crystal & theory & remark & standard deviation over samples of the activation energy of the defect's diffusivity (charge +2, 100 to 400 °C) [eV] \\
\hline
oxygen vacancy (V_O) in amorphous indium zinc oxide with In:Zn = 2:1 & HSE06 + transition-state theory with r2SCAN prefactors & a learned potential made the glass; not checked against measurements & 0.25 \\